Calculated properties

Compound, System, Theory, Remark, Fraction of reflected electrons with conserved in-plane wavevector, Interband reflection fraction for electrons
Al-terminated θ-CuAl2(110) surface with one C adatom per supercell, "cut with its top layer 1.35 Å above the next (Al) layer, termination variant 1, 163 Å² surface cell", r2SCAN, not checked against measurements, 0.66, 0.32
Si-terminated MnP-type NiSi(001) under a thin melt-quenched Al2O3 layer, "49 added atoms per nm², averaged over 2 structures, slab cut so its surface layer lies 0.59 Å above the subsurface (Ni) layer, lateral cell area 103 Å²", r2SCAN, not checked against measurements; a learned potential made the layer; the bare face reconstructs in this cell, 0.41, 0.44
Si-terminated fluorite CoSi2(111) roughened by a compact island of about half a monolayer of its own atoms, "termination with the outermost layer 0.77 Å above the (Co) layer beneath it, 147 Å² surface supercell", r2SCAN, not checked against measurements, 0.37, 0.60
O deposited randomly on bcc W(100) to an areal density of 3.7 atoms nm⁻² and annealed, "arithmetic mean, n = 2 samples, simulation cell 161 Å² in area", r2SCAN, not checked against measurements; the bare face reconstructs in this cell, 0.48, 0.39
"hcp Ru(11-20) with 7.5 H atoms per nm², deposited at random and annealed", "mean of 2 samples, 80 Å² surface cell", r2SCAN, not checked against measurements, 0.75, 0.53
fcc Al(100) with 0.5 ML of Al adatoms on random lattice sites, "arithmetic mean, n = 2 samples, simulation cell 128 Å² in area", r2SCAN, not checked against measurements, 0.41, 0.08
"CsCl-type IrAl(110) exposed to 7.9 fluorine atoms per nm², deposited randomly, post-deposition annealed", "arithmetic mean, n = 2 samples, simulation cell 101 Å² in area", r2SCAN, not checked against measurements; a wider cell would probably scatter more, 0.74, 0.18
"bcc Mo(211) roughened by 0.5 monolayer of its own atoms on random lattice sites and then with 4.1 Cl atoms per nm², deposited at random and annealed", "arithmetic mean, n = 2 samples, simulation cell 146 Å² in area", r2SCAN, not checked against measurements, 0.26, 0.47